Computed values

Q: What does r²SCAN give for O-deficient site (V_O) with 2 F added, close to the a-HfO2/a-InGaZn4O7 interface (d_int = 2.7 Å (in a-InGaZn4O7, from interface #1)) (remark: one site in one model; includes a wider rearrangement of the stack; a lower structure may be missing; not checked against measurements)?
A: The energy released on binding 2 free F atoms, for E_F = E_VBM of amorphous InGaZn4O7 is 6.23 eV, the energy required to remove 2 F as free atoms, with E_F at the mid-gap of amorphous InGaZn4O7 is 7.56 eV and the energy released on binding 2 free F atoms, for E_F = E_CBM of amorphous InGaZn4O7 is 8.88 eV.

Q: What does HISS give for O-deficient site (V_O) with 2 F added, close to the a-HfO2/a-InGa3Zn2O8 interface (d_int = 2.0 Å (in a-HfO2, from interface #1)) (remark: one site in one model; not checked against measurements)?
A: The E_b relative to 2 free F atoms (positive if bound), at fixed charge q = +1 is 8.79 eV and the E_b relative to 2 free F atoms (positive if bound), at fixed charge q = 0 is 11.72 eV.

Task: estimate the HISS result for an O vacancy with added 2 F near the interface of amorphous HfO2 on amorphous In3GaZn2O8 (6.4 Å into the amorphous In3GaZn2O8 from interface 1) (remark: one site in one model; not checked against measurements).
Answer: E_b relative to 2 free F atoms (positive if bound), at fixed charge q = 0 8.84 eV

Q: What does HSE give for an O vacancy with 2 added F near the a-SiO2/a-InGaZnO4 interface (model 2) (d_int = 3.2 Å (in a-InGaZnO4, from interface #1)) (remark: one site in one model; a nearby site is lower; a lower state of another sort isn't counted; a lower structure may be missing; includes a wider rearrangement of the stack; not checked against measurements)?
A: The energy released on binding 2 free F atoms, for E_F = E_VBM of amorphous InGaZnO4 is 5.05 eV and the energy required to remove 2 F as free atoms, with E_F at the mid-gap of amorphous InGaZnO4 is 7.67 eV.

Q: What does HSE give for an O vacancy with 2 added F atoms near the amorphous Al2O3/bixbyite In2O3(001) interface (d_int = 1.9 Å (in a-Al2O3, from interface #1)) (remark: one site in one model; not checked against measurements)?
A: The E_b relative to 2 free F atoms (positive if bound), at fixed charge q = 0 is 11.75 eV.

Task: estimate the HISS result for an N vacancy with added 2 F near the interface of Si3N4 on Si(001) (0.1 Å into the Si from interface 1) (remark: one site in one model; not checked against measurements).
Answer: E_b relative to 2 free F atoms (positive if bound), at fixed charge q = +1 11.54 eV, E_b relative to 2 free F atoms (positive if bound), at fixed charge q = 0 11.17 eV, E_b relative to 2 free F atoms (positive if bound), at fixed charge q = -1 10.68 eV, binding energy (positive if bound) relative to 2 free F atoms (Fermi level at the VBM of Si) 11.54 eV, binding energy (positive if bound) relative to 2 free F atoms (Fermi level at mid-gap of Si) 11.37 eV and binding energy (positive if bound) relative to 2 free F atoms (Fermi level at the CBM of Si) 10.93 eV

Task: estimate the HSE result for an O vacancy with added 2 F near the interface of orthorhombic Hf0.5Zr0.5O2(100) on amorphous SiO2 (d = 0.3 Å from interface 1, in the o-Hf0.5Zr0.5O2 region) (remark: one site in one model; the defect moves or rebonds away from this site; not checked against measurements).
Answer: E_b relative to 2 free F atoms (positive if bound), at fixed charge q = +2 4.90 eV and binding energy (positive if bound) relative to 2 free F atoms (Fermi level at the VBM of orthorhombic Hf0.5Zr0.5O2) 4.90 eV

Task: estimate the r²SCAN result for O-deficient site (V_O) with 2 F added, close to the a-Al2O3/a-InGaZn4O7 interface (d_int = 1.0 Å (in a-InGaZn4O7, from interface #1)) (remark: one site in one model; not checked against measurements).
Answer: E_b relative to 2 free F atoms (positive if bound), at fixed charge q = 0 9.94 eV

Q: What does HISS give for an O vacancy with added 2 F near the interface of SiO2 on Si(001) (model 2) (0.2 Å into the amorphous SiO2 from interface 1) (remark: one site in one model; not checked against measurements)?
A: The E_b relative to 2 free F atoms (positive if bound), at fixed charge q = 0 is 10.60 eV, the binding energy (positive if bound) relative to 2 free F atoms (Fermi level at the VBM of Si) is 10.60 eV, the binding energy (positive if bound) relative to 2 free F atoms (Fermi level at mid-gap of Si) is 10.60 eV and the binding energy (positive if bound) relative to 2 free F atoms (Fermi level at the CBM of Si) is 10.60 eV.

Q: What does HISS give for O vacancy with 2 added F atoms near the monoclinic HfO2(001)/amorphous SiO2 interface (defect depth 0.2 Å from interface 1, host m-HfO2) (remark: one site in one model; the defect moves or rebonds away from this site; includes a wider rearrangement of the stack; not checked against measurements)?
A: The binding energy (positive if bound) relative to 2 free F atoms (Fermi level at the VBM of monoclinic HfO2) is 0.92 eV and the binding energy (positive if bound) relative to 2 free F atoms (Fermi level at mid-gap of monoclinic HfO2) is 7.43 eV.

Task: estimate the HSE result for an O vacancy with added 2 F near the interface of amorphous Al2O3 on β-Ga2O3(-201) (d_int = 1.1 Å (in a-Al2O3, from interface #1)) (remark: one site in one model; not checked against measurements).
Answer: E_b relative to 2 free F atoms (positive if bound), at fixed charge q = 0 11.10 eV and binding energy (positive if bound) relative to 2 free F atoms (Fermi level at the CBM of β-Ga2O3) 11.10 eV

Task: estimate the HSE result for O-deficient site (V_O) with 2 F added, close to the a-HfO2/a-In2O3 interface (d_int = 1.3 Å (in a-In2O3, from interface #1)) (remark: one site in one model; a nearby site is lower; a lower state of another sort isn't counted; a lower structure may be missing; not checked against measurements).
Answer: energy released on binding 2 free F atoms, for E_F = E_VBM of amorphous In2O3 3.59 eV, energy required to remove 2 F as free atoms, with E_F at the mid-gap of amorphous In2O3 5.63 eV and energy released on binding 2 free F atoms, for E_F = E_CBM of amorphous In2O3 7.67 eV